{"compound": "AlBNP", "space_group": "R3m", "system": "neutral O interstitial, 64-atom cell, from the pure elements", "method": "MACE-MPA-0+D3(BJ) (machine-learned potential)", "defect formation energy [eV]": -2.16}